Simulation summary

1. a-TiO₂ slab with 4.1 surface OH per nm², reaction O-[C5H13O2Si]* + MoO2Cl2 → O-MoOCl2(O[C5H13O2Si])* at a full inhibitor layer of trimethoxy(propyl)silane (bound by Si(nPr)(OMe)3 + H* → SiC5H13O2* + CH4O; 2.0 per nm²), less one molecule per cell,, 1.46 nm² cell, gas at 10 Pa: transition-state theory on r²SCAN+rVV10 (remark: not checked against measurements; from a constrained structure, not a true saddle; one patch of a glass that a learned potential made; other bonds change too; the product can fall back, so it assumes a further step that takes 1 s; with estimated vibrations) log10 of net reaction events per site per second at 250 °C, disregarding competing reactions -6.7, log10 of net reaction events per site per second at 400 °C, disregarding competing reactions -8.2, log10 of net reaction events per site per second at 550 °C, disregarding competing reactions -9.2
2. amorphous Al2O3 with 7.2 OH per nm², reaction O-H* + Mo(MeCp)(CO)2(NO) → O-Mo(CO)2(NO)* + MeCpH (Mo(MeCp)(CO)2(NO) = dicarbonyl(methylcyclopentadienyl)(nitrosyl)molybdenum) at a full inhibitor layer of bis(dimethylamino)dimethylsilane (bound by SiMe2(NMe2)2 + H* → SiC4H12N* + C2H7N; 1.8 per nm²), less one molecule per cell,, 1.11 nm² cell, gas at 10 Pa: transition-state theory on ωB97M-V//r²SCAN+rVV10 (remark: not checked against measurements; one patch of a glass that a learned potential made; the slab has a lower form; with estimated vibrations) log10 of net reaction events per site per second at 150 °C, disregarding competing reactions -8.8, log10 of net reaction events per site per second at 250 °C, disregarding competing reactions -7.5, log10 of net reaction events per site per second at 350 °C, disregarding competing reactions -6.7
3. amorphous SiO2 with 4.1 OH per nm², reaction O-H* + ZnEt2 → O-ZnEt* + C2H6 (ZnEt2 = diethylzinc) at a full inhibitor layer of (dimethylamino)trimethylsilane (bound by SiMe3(NMe2) + H* → SiC3H9* + C2H7N; 2.8 per nm²), less one molecule per cell,, 1.45 nm² cell, gas at 10 Pa: transition-state theory on optB88-vdW//r²SCAN+rVV10 (remark: not checked against measurements; one patch of a glass that a learned potential made; the slab has a lower form; with estimated vibrations) log10 of net reaction events per site per second at 150 °C, disregarding competing reactions -1.7, log10 of net reaction events per site per second at 250 °C, disregarding competing reactions -1.5, log10 of net reaction events per site per second at 350 °C, disregarding competing reactions -1.4
4. a-HfO₂ slab with 6.7 surface OH per nm², reaction O-H* + Ru(EtCp)2 → O-Ru(EtCp)* + EtCpH (Ru(EtCp)2 = bis(ethylcyclopentadienyl)ruthenium) at a full inhibitor layer of bis(dimethylamino)dimethylsilane (bound by SiMe2(NMe2)2 + H* → SiC4H12N* + C2H7N; 1.7 per nm²), 1.19 nm² cell, gas at 10 Pa: transition-state theory on rev-vdW-DF2//r²SCAN+rVV10 (remark: not checked against measurements; a surface atom is drawn up, over an unknown barrier; an unconfirmed saddle; one patch of a glass that a learned potential made; the separated products may be too high; with estimated vibrations) log10 of net reaction events per site per second at 150 °C, disregarding competing reactions -38.3, log10 of net reaction events per site per second at 250 °C, disregarding competing reactions -31.4, log10 of net reaction events per site per second at 350 °C, disregarding competing reactions -26.6
5. bare Mo(110), reaction MoO2Cl2 → MoO2Cl* + Cl* at a full inhibitor layer of HCOOH (bound by HCOOH → CHO2* + ½ H2; 7.2 per nm²), 1.54 nm² cell, gas at 10 Pa: transition-state theory on r²SCAN+rVV10 (remark: not checked against measurements; the adsorbed precursor is ionized, so this holds only at about one per cell; the product can fall back, so it assumes a further step that takes 1 s; the top may be a constrained point on the way into the layer; with estimated vibrations) log10 of net reaction events per site per second at 250 °C, disregarding competing reactions -19.9, log10 of net reaction events per site per second at 400 °C, disregarding competing reactions -18.7, log10 of net reaction events per site per second at 550 °C, disregarding competing reactions -17.8
6. bare Ru(0001), reaction [C5H7O2]* + RuCpEt(CO)2 → [C5H7O2]Ru(C5H5)Et(CO)* + CO (RuCpEt(CO)2 = dicarbonyl(cyclopentadienyl)(ethyl)ruthenium) at a full inhibitor layer of acetylacetone (enol) (bound by Hacac → C5H7O2* + ½ H2; 2.5 per nm²), less one molecule per cell,, 1.57 nm² cell, gas at 10 Pa: transition-state theory on r²SCAN+rVV10 (remark: not checked against measurements; from a constrained structure, not a true saddle; with estimated vibrations) log10 of net reaction events per site per second at 150 °C, disregarding competing reactions -8.7, log10 of net reaction events per site per second at 250 °C, disregarding competing reactions -6.9, log10 of net reaction events per site per second at 350 °C, disregarding competing reactions -5.8
7. Co (0001), bare, reaction [C6H17N2Si]* + Hf(NMe2)4 → NMe2* + [C6H17N2Si]Hf(NMe2)3* (Hf(NMe2)4 = tetrakis(dimethylamido)hafnium) at a full inhibitor layer of bis(dimethylamino)dimethylsilane (bound by SiMe2(NMe2)2 → SiC6H17N2* + ½ H2; 0.7 per nm²), 1.47 nm² cell, gas at 10 Pa: transition-state theory on r²SCAN+rVV10 (remark: not checked against measurements; from a constrained structure, not a true saddle; the final products' energy is unknown; with estimated vibrations) log10 of net reaction events per site per second at 150 °C, disregarding competing reactions -20.0, log10 of net reaction events per site per second at 250 °C, disregarding competing reactions -14.9, log10 of net reaction events per site per second at 350 °C, disregarding competing reactions -13.3
8. a-Si₃N₄ with 4.3 NH₂/nm² and 4.3 NH/nm², reaction N-H* + HfCl4 → N-HfCl3* + HCl at a full inhibitor layer of pivalic acid (bound by tBuCOOH + NH2* → C5H9O2* + NH3; 3.4 per nm²), 1.16 nm² cell, gas at 10 Pa: transition-state theory on r²SCAN+rVV10 (remark: not checked against measurements; from a constrained structure, not a true saddle; its edge-sharing tetrahedra may be unusually reactive; one patch of a glass that a learned potential made; the final products' energy is unknown; the slab has a lower form; with estimated vibrations) log10 of net reaction events per site per second at 150 °C, disregarding competing reactions -38.4, log10 of net reaction events per site per second at 250 °C, disregarding competing reactions -31.4, log10 of net reaction events per site per second at 350 °C, disregarding competing reactions -26.7
9. hydroxylated m-ZrO₂(-111) surface (4.5 bridging OH/nm²), reaction O-H* + Ru(EtCp)2 → O-Ru(EtCp)* + EtCpH (Ru(EtCp)2 = bis(ethylcyclopentadienyl)ruthenium) at a full inhibitor layer of butanal (bound by butanal + H* → C4H9O*; 3.0 per nm²), less one molecule per cell,, 1.33 nm² cell, gas at 10 Pa: transition-state theory on ωB97M-V//r²SCAN+rVV10 (remark: not checked against measurements; an unconfirmed saddle; the separated products may be too high; with estimated vibrations) log10 of net reaction events per site per second at 150 °C, disregarding competing reactions -20.5, log10 of net reaction events per site per second at 250 °C, disregarding competing reactions -16.5, log10 of net reaction events per site per second at 350 °C, disregarding competing reactions -14.1
10. bare W(110), reaction [C5H7O2]* + Mo(CO)6 → [C5H7O2]Mo(CO)5* + CO at a full inhibitor layer of acetylacetone (enol) (bound by Hacac → C5H7O2* + ½ H2; 2.7 per nm²), 1.48 nm² cell, gas at 10 Pa: transition-state theory on r²SCAN+rVV10 (remark: not checked against measurements; with estimated vibrations) log10 of net reaction events per site per second at 150 °C, disregarding competing reactions -22.6, log10 of net reaction events per site per second at 250 °C, disregarding competing reactions -18.8, log10 of net reaction events per site per second at 350 °C, disregarding competing reactions -16.1
11. Cu (111), bare, reaction [C4H9O3P]H* + MoCl5 → [C4H9O3P]MoCl4* + HCl at a full inhibitor layer of butylphosphonic acid (bound by BuPO3H2 → PC4H10O3* + ½ H2; 5.4 per nm²), 1.48 nm² cell, gas at 10 Pa: transition-state theory on r²SCAN+rVV10 (remark: not checked against measurements; from a constrained structure, not a true saddle; the adsorbed precursor is ionized, so this holds only at about one per cell; the final products' energy is unknown; with estimated vibrations) log10 of net reaction events per site per second at 250 °C, disregarding competing reactions -24.4, log10 of net reaction events per site per second at 400 °C, disregarding competing reactions -19.1, log10 of net reaction events per site per second at 550 °C, disregarding competing reactions -15.6
12. Cu₂O(100) with 5.6 bridging OH per 100 Å² (model for the native oxide on copper), reaction O-H* + MoCl5 → O-MoCl4* + HCl at a full inhibitor layer of bis(dimethylamino)dimethylsilane (bound by SiMe2(NMe2)2 + H* → SiC4H12N* + C2H7N; 1.4 per nm²), less one molecule per cell,, 1.43 nm² cell, gas at 10 Pa: transition-state theory on HSE06-D3(BJ)//r²SCAN+rVV10 (remark: not checked against measurements; its electronic state is in doubt; with estimated vibrations) log10 of net reaction events per site per second at 250 °C, disregarding competing reactions 4.1, log10 of net reaction events per site per second at 400 °C, disregarding competing reactions 4.1, log10 of net reaction events per site per second at 550 °C, disregarding competing reactions 4.0
13. hydroxylated wurtzite ZnO(0001) (5.6 bridging OH/nm²), reaction SiMe3(NMe2) → SiMe3* + NMe2* (SiMe3(NMe2) = (dimethylamino)trimethylsilane), 1.08 nm² cell, gas at 10 Pa: transition-state theory on optB88-vdW//r²SCAN+rVV10 (remark: r2SCAN+rVV10 missed its lab check on sticking probabilities; includes a rearrangement of the surface; other bonds change too; the polar slab has an unscreened field; the product can fall back, so it assumes a further step that takes 1 s; the saddle may be that of another motion) log10 of net reaction events per site per second at 150 °C, disregarding competing reactions 0.3, log10 of net reaction events per site per second at 250 °C, disregarding competing reactions -0.4, log10 of net reaction events per site per second at 350 °C, disregarding competing reactions -1.4, log10 of net reaction events per site per second at 450 °C, disregarding competing reactions -3.2
14. bare C54-TiSi2(001), reaction Mo(C6H6)2 → C12H11Mo* + H* (by C-H scission), 1.57 nm² cell, gas at 10 Pa: transition-state theory on optB88-vdW//r²SCAN+rVV10 (remark: r2SCAN+rVV10 missed its lab check on sticking probabilities; a lower, reacted state exists; a structure isn't fully relaxed; the saddle may be that of another motion; the slab has a lower form) log10 of net reaction events per site per second at 150 °C, disregarding competing reactions -5.3, log10 of net reaction events per site per second at 250 °C, disregarding competing reactions -4.2, log10 of net reaction events per site per second at 350 °C, disregarding competing reactions -3.4, log10 of net reaction events per site per second at 450 °C, disregarding competing reactions -2.8
15. a-Ta₂O₅ slab with 4.7 surface OH per nm², reaction [C6H5N]H* + MoO2Cl2 → [C6H5N]MoOCl2(OH)* at a full inhibitor layer of aniline (bound by aniline + OH* → C6H6N* + H2O; 3.9 per nm²), 1.27 nm² cell, gas at 10 Pa: transition-state theory on rev-vdW-DF2//r²SCAN+rVV10 (remark: not checked against measurements; one patch of a glass that a learned potential made; the product can fall back, so it assumes a further step that takes 1 s; the slab has a lower form; with estimated vibrations) log10 of net reaction events per site per second at 250 °C, disregarding competing reactions -20.0, log10 of net reaction events per site per second at 400 °C, disregarding competing reactions -18.8, log10 of net reaction events per site per second at 550 °C, disregarding competing reactions -18.1
16. 4H-SiC(0001) with each outermost Si atom capped by a single OH, reaction O-H* + MoCl5 → O-MoCl4* + HCl, 0.98 nm² cell, gas at 10 Pa: transition-state theory on r²SCAN+rVV10 (remark: this method missed its lab check on sticking probabilities; a higher saddle may lie on the way; on the hexagonally stacked one of this polytype's two terraces) log10 of net reaction events per site per second at 150 °C, disregarding competing reactions -4.7, log10 of net reaction events per site per second at 250 °C, disregarding competing reactions -4.3, log10 of net reaction events per site per second at 350 °C, disregarding competing reactions -4.0, log10 of net reaction events per site per second at 450 °C, disregarding competing reactions -3.7
17. bare TiN(100) slab, reaction Ru(tmm)(CO)3 → Ru(tmm)(CO)2* + CO* (Ru(tmm)(CO)3 = tricarbonyl(trimethylenemethane)ruthenium) at a full inhibitor layer of CF3COOH (bound by CF3COOH → C2O2F3* + ½ H2; 5.6 per nm²), less one molecule per cell,, 1.78 nm² cell, gas at 10 Pa: transition-state theory on r²SCAN+rVV10 (remark: not checked against measurements; from a constrained structure, not a true saddle; its electronic state is in doubt; the product can fall back, so it assumes a further step that takes 1 s; with estimated vibrations) log10 of net reaction events per site per second at 150 °C, disregarding competing reactions -17.1, log10 of net reaction events per site per second at 250 °C, disregarding competing reactions -16.4, log10 of net reaction events per site per second at 350 °C, disregarding competing reactions -15.9
18. H-capped silicon (100)-(2×1) surface, one H on each atom of the dimers, reaction Si-H* + Hf(MeCp)2Me(OMe) → Si-Hf(MeCp)2Me* + MeOH (Hf(MeCp)2Me(OMe) = methoxo(methyl)bis(methylcyclopentadienyl)hafnium), 1.18 nm² cell, gas at 10 Pa: transition-state theory on ωB97M-V//r²SCAN+rVV10 (remark: r2SCAN+rVV10 missed its lab check on sticking probabilities; a lower path may exist; the saddle may be that of another motion; with estimated vibrations) log10 of net reaction events per site per second at 150 °C, disregarding competing reactions -12.7, log10 of net reaction events per site per second at 250 °C, disregarding competing reactions -10.9, log10 of net reaction events per site per second at 350 °C, disregarding competing reactions -9.7, log10 of net reaction events per site per second at 450 °C, disregarding competing reactions -8.8